crystal & system & theory & remark & result \\
\hline
Ru(0001) (clean surface) & tricarbonyl(1,3-cyclohexadiene)ruthenium adsorbed on a full inhibitor layer of 3-hexyne (bound by hexyne → C6H9* + ½ H2; 3.2 per nm²), less one molecule per cell,, 1.57 nm² surface unit cell & r²SCAN+rVV10 & it binds more strongly between the inhibitors & interatomic distance of the closest molecule–inhibitor hydrogen–hydrogen pair 2.01 Å; z-position of the precursor Ru relative to the top heavy atom of the undisturbed layer 2.7 Å; q_Bader of the adsorbed molecule -0.01 e \\
clean TiN(100) surface & tricarbonyl(trimethylenemethane)ruthenium adsorbed on a full inhibitor layer of pivalic acid (bound by tBuCOOH → C5H9O2* + ½ H2; 3.9 per nm²), less one molecule per cell,, 1.78 nm² surface unit cell & r²SCAN+rVV10 & - & interatomic distance of the closest molecule–inhibitor hydrogen–hydrogen pair 2.16 Å; z-position of the precursor Ru relative to the top heavy atom of the undisturbed layer 2.4 Å; q_Bader of the adsorbed molecule -0.02 e \\
amorphous SiO2 with 4.1 OH per nm² & bis(ethylcyclopentadienyl)ruthenium adsorbed on a full inhibitor layer of pivalic acid (bound by tBuCOOH + OH* → C5H9O2* + H2O; 2.8 per nm²), 1.45 nm² cell & r²SCAN+rVV10 & one patch of a glass that a learned potential made; the slab has a lower form & interatomic distance of the closest molecule–inhibitor hydrogen–hydrogen pair 2.19 Å; z-position of the precursor Ru relative to the top heavy atom of the undisturbed layer 0.9 Å; q_Bader of the adsorbed molecule 0.01 e \\
W(110) (clean surface) & tetrakis(tert-butoxo)hafnium adsorbed on a full inhibitor layer of ethanol (bound by EtOH → C2H5O* + ½ H2; 6.7 per nm²), 1.48 nm² surface unit cell & r²SCAN+rVV10 & - & interatomic distance of the closest molecule–inhibitor hydrogen–hydrogen pair 2.20 Å; z-position of the precursor Hf relative to the top heavy atom of the undisturbed layer 3.8 Å; q_Bader of the adsorbed molecule 0.00 e \\
amorphous HfO2 with 6.7 OH per 100 Å² of surface & (cyclopentadienyl)tris(dimethylamido)hafnium adsorbed on a full inhibitor layer of butanoic acid (bound by nPrCOOH + OH* → C4H7O2* + H2O; 5.0 per nm²), 1.19 nm² surface unit cell & r²SCAN+rVV10 & one patch of a glass that a learned potential made & interatomic distance of the closest molecule–inhibitor hydrogen–hydrogen pair 2.16 Å; z-position of the precursor Hf relative to the top heavy atom of the undisturbed layer 1.3 Å; q_Bader of the adsorbed molecule 0.01 e \\